First-principles data

Mn2N (P42/mnm) / r2SCAN / V/N 11.4 Å³/atom
GaRuNbO6 (#2) / r2SCAN / V/N 10.6 Å³/atom